{"compound": "HfTiN", "space_group": "Cmmm", "system": "(010) slab, 7.5 Å thick", "method": "GGA-PBE", "N(E) within ~0.2 eV of EF [states/eV per atom]": 0.931}
{"compound": "CoCuSi₂", "space_group": "Pmc2₁", "system": "(010) slab, 11.3 Å thick", "method": "GGA-PBEsol", "N(E) within ~0.2 eV of EF [states/eV per atom]": 0.474}
{"compound": "TiMoSi4", "space_group": "F222", "system": "(110) surface, 8.2 Å film", "method": "GGA-PBEsol", "N(E) within ~0.2 eV of EF [states/eV per atom]": 0.523}
{"compound": "MoGeSi", "space_group": "I4mm", "system": "(100) surface, 6.5 Å film", "method": "GGA-PBEsol", "N(E) within ~0.2 eV of EF [states/eV per atom]": 0.770}
{"compound": "Mo2N", "space_group": "R-3m", "system": "(10-11) surface, 12.3 Å film", "method": "WC", "N(E) within ~0.2 eV of EF [states/eV per atom]": 0.613}
{"compound": "NiCuSe₂S₂", "space_group": "P2/m", "system": "(110) slab, 5.8 Å thick", "method": "DFT-LDA", "N(E) within ~0.2 eV of EF [states/eV per atom]": 0.600}
{"compound": "Fe", "space_group": "Fm3̄m", "system": "(001) slab, 5.1 Å thick", "method": "GGA-PBEsol", "remark": "doubtful", "N(E) within ~0.2 eV of EF [states/eV per atom]": 2.676}
{"compound": "3R-NbS₂", "method": "DFT-LDA", "N(E) within ~0.2 eV of EF [states/eV per atom]": 0.856, "mean Fermi velocity ⟨vF⟩ [10⁵ m/s]": 2.554}
{"compound": "PtAu", "space_group": "P-6m2", "system": "(11-20) surface, 9.7 Å film", "method": "r²SCAN+rVV10", "remark": "doubtful", "N(E) within ~0.2 eV of EF [states/eV per atom]": 0.604}
{"compound": "CoNi₂Si₆", "space_group": "P3̄m1", "system": "(101̄0) slab, 13.0 Å thick", "method": "GGA-PBE", "N(E) within ~0.2 eV of EF [states/eV per atom]": 0.308}
{"compound": "1T''-NbTe₂", "method": "rev-vdW-DF2", "N(E) within ~0.2 eV of EF [states/eV per atom]": 0.397}
{"compound": "AgAs₂", "space_group": "Pnnm", "method": "GGA-PBEsol", "N(E) within ~0.2 eV of EF [states/eV per atom]": 0.256}
{"compound": "MnFePdNi", "space_group": "P4mm", "method": "r²SCAN", "N(E) within ~0.2 eV of EF [states/eV per atom]": 0.548, "mean Fermi velocity ⟨vF⟩ [10⁵ m/s]": 4.493, "spin polarisation in the vicinity of the Fermi level [%]": -53.18, "largest atomic spin magnetic moment [μ_B]": 3.799}
{"compound": "Ga₂CO", "space_group": "P3m1", "system": "(112̄0) slab, 5.0 Å thick", "method": "PW91", "N(E) within ~0.2 eV of EF [states/eV per atom]": 0.149}
{"compound": "Fe2SeTe", "space_group": "Pmmn", "method": "GGA-PBEsol", "N(E) within ~0.2 eV of EF [states/eV per atom]": 0.999, "largest atomic spin magnetic moment [μ_B]": 1.611}
{"compound": "ThSi2-type BaGe₂", "space_group": "I4₁/amd", "system": "(110) slab, 6.7 Å thick", "method": "PW91", "N(E) within ~0.2 eV of EF [states/eV per atom]": 0.316}